crystal & case & theory & remark & overall barrier (largest rise from any state to a later one, desorption included) [eV] \\
\hline
β-Si3N4(0001) with 6.0 NH2 and 6.0 NH per nm² & reaction CoCp(CO)2 → Co(C5H5)(CO)* + CO (neutral ligand's displacement), 1.50 nm² cell & r2SCAN+rVV10 & not checked against measurements; a spin crossing wasn't calculated & 1.49 \\
F-terminated α-quartz SiO$_2$(0001) (9.7 F/nm²) & etch step (*O)2SiF2 + HF(g) + NH3(g) → (*O)SiF3 + *OH + NH3(g) (HF breaking the Si-O back bond, with NH3 as the proton's relay), 1.44 nm² surface cell & HSE06-D3(BJ)//r2SCAN+rVV10 with a CCSD(T) cluster correction & r2SCAN+rVV10 missed its lab check on barriers; a barrierless path may exist; a better way to the gas may need less; a higher saddle may lie on the way; the saddle covers only a later part of the step & 0.68 \\